## GeHfO4 (P4/nbm), Y-for-Hf substitution (YHf), 1 in 8
r2SCAN+D3(BJ)-ATM results
remark: doubtful: it includes the strain energy of another functional's geometry
substitutional energy: 2.22 eV

## YBiO3 (C2/c), Ge substituting for Bi, 1 in 8
optPBE-vdW results
remark: doubtful: it includes the strain energy of another functional's geometry
substitutional energy: 0.56 eV